Computed values

We ran r2SCAN+rVV10 on a single Ta adatom on Cu(111) under 3% of biaxial compression and found that its distance to the nearest Cu atom (at its lowest site) is 2.38 Å, its height above the clean surface's outermost atom (at its lowest site) is 1.83 Å, its Bader charge (at its lowest site) is 0.70 e and its magnitude of its Hirshfeld spin moment (at its lowest site) is 1.88 μB.